{"formula": "triclinic C11H20N2Te3", "sg": "P1, triclinic", "xc": "rVV10", "remark": "doubtful", "hole effective mass mh* harmonically averaged over directions [mₑ]": 2.780}
{"formula": "cubic Cu4AgDy", "sg": "F-43m, cubic", "case": "biaxially strained by -1% in the (111) plane", "xc": "GGA-PBEsol", "remark": "doubtful: the reference from which the result counts may be unsound", "strain-induced change in total energy [meV/atom]": -18.72}
{"formula": "tetragonal SnPt6Co", "sg": "P4/mmm, tetragonal", "case": "biaxially strained by +2% in the (001) plane", "xc": "N12", "theoretical VBM–CBM gap [eV]": 0.0}
{"formula": "monoclinic C16H28CuN2O2", "sg": "C2/c, monoclinic", "case": "biaxially strained by -1.5% in the (100) plane", "xc": "HSE06+D3", "total magnetic moment per atom [μB/atom]": 0.0}